{"compound": "In1 Sb1 Se3", "system": "isolated sheet", "method": "HISS", "remark": "doubtful", "ionisation energy [eV]": 5.98}
{"compound": "Cl3 Li2 Tl1", "system": "(010)-oriented film, thickness: approx. 8 Å, indexing: ordered cell, substitution: Cs for outermost Tl", "method": "optB88-vdW", "ionisation energy [eV]": 5.94}
{"compound": "(0 1 0) Bi2 Ge1 Se5 Sn1 surface", "space_group": "Cm, monoclinic", "system": "8.7-Å-thick slab", "method": "DFT (LDA)", "ionisation energy [eV]": 4.97}
{"compound": "(0 1 0) Ga1 P1 Rb1 surface", "space_group": "C2/m, monoclinic", "system": "7.9-Å-thick slab", "method": "DFT-r2SCAN", "ionisation energy [eV]": 2.47}
{"compound": "Bi1 Sc1 Te3", "space_group": "R3m, rhombohedral", "system": "isolated sheet, 1L nanosheet", "method": "r²SCAN+D3(BJ)", "remark": "doubtful", "ionisation energy [eV]": 6.17}
{"compound": "Hf1 Se6 Sn2", "space_group": "R-3, rhombohedral", "system": "isolated sheet, 1L nanosheet", "method": "DFT (LDA)", "ionisation energy [eV]": 6.29}
{"compound": "(11-20) As1 Fr1 Zn1 surface", "space_group": "P-6m2, hexagonal", "system": "6.4-Å-thick slab", "method": "DFT-HSE06", "ionisation energy [eV]": 3.70}
{"compound": "Se8 Sn3 Te1", "space_group": "R-3m, rhombohedral", "system": "isolated sheet, 1L nanosheet", "method": "DFT-r2SCAN", "ionisation energy [eV]": 5.75}
{"compound": "(11-20) Co1 F6 Rh1 surface", "space_group": "R-3, rhombohedral", "system": "12.4-Å-thick slab", "method": "DFT-r2SCAN", "ionisation energy [eV]": 7.77}
{"compound": "(0 1 0) Bi1 Cu1 O2 surface", "space_group": "C2/m, monoclinic", "system": "7.2-Å-thick slab", "method": "DFT-PBEsol", "ionisation energy [eV]": 4.46}
{"compound": "(1 0 0) Ag2 I4 Te1 surface", "space_group": "I4/m, tetragonal", "system": "16.0-Å-thick slab", "method": "HLE17", "ionisation energy [eV]": 7.51}
{"compound": "(1 1 0) B2 C1 S1 surface", "space_group": "I-42d, tetragonal", "system": "8.8-Å-thick slab", "method": "r²SCAN+rVV10", "ionisation energy [eV]": 5.24}
{"compound": "Ga5PAs3Sb", "space_group": "R3m", "system": "(11-20) surface, 4.0 Å film", "method": "HISS", "ionisation energy [eV]": 5.88}
{"compound": "(0 1 0) Ge1 O6 Ti2 surface", "space_group": "C2/c, monoclinic", "system": "12.3-Å-thick slab", "method": "SG4", "ionisation energy [eV]": 6.35}
{"compound": "(0 0 1) Ni1 O5 Ti2 surface", "space_group": "Cmcm, orthorhombic", "system": "4.9-Å-thick slab", "method": "r²SCAN+rVV10", "ionisation energy [eV]": 5.28}
{"compound": "B2S2O9", "space_group": "C2", "system": "sheet, 3 layers", "method": "r²SCAN+D3(BJ)", "ionisation energy [eV]": 9.94}
{"compound": "(0 0 1) Br10 Co1 Y6 surface", "space_group": "P-1, triclinic", "system": "8.4-Å-thick slab", "method": "HISS", "ionisation energy [eV]": 4.38}
{"compound": "(11-20) ilmenite-type ZnSiO3 surface", "space_group": "R-3, rhombohedral", "system": "4.8-Å-thick slab", "method": "r²SCAN+D3(BJ)-ATM", "ionisation energy [eV]": 7.15}
{"compound": "CdZn3S3Te", "space_group": "Cm", "system": "(010) surface, 7.9 Å film", "method": "DFT-PBEsol", "ionisation energy [eV]": 5.66}
{"compound": "Cs2PtH4", "space_group": "P42/mnm", "system": "(100) surface, 12.2 Å film", "method": "DFT-PBEsol", "ionisation energy [eV]": 4.34}
{"compound": "P1 Si1", "system": "isolated sheet", "method": "r²SCAN+D3(BJ)", "ionisation energy [eV]": 6.11}
{"compound": "(1 0 1) Al1 Ba1 In1 Te4 surface", "space_group": "P4/nbm, tetragonal", "system": "8.1-Å-thick slab", "method": "DFT-HSE06", "ionisation energy [eV]": 5.70}
{"compound": "(1 0 0) As1 I5 Pb4 surface", "space_group": "C2/m, monoclinic", "system": "9.6-Å-thick slab", "method": "HISS+SOC", "ionisation energy [eV]": 5.39}
{"compound": "(1 0 0) Bi2 O2 S1 surface", "space_group": "Pnnm, orthorhombic", "system": "7.6-Å-thick slab", "method": "DFT-HSE06", "ionisation energy [eV]": 5.43}